Computed values

Formula & Space group & Case & Method & D(E) averaged from about 0.4 eV below to about 0.4 eV above EF [states/eV per atom] \\
\hline
Ca4MgGa3 & P4/mmm & Ge substituting for Ga (site 1 of 3), 1 in 12 & GGA-PBEsol & 0.477 \\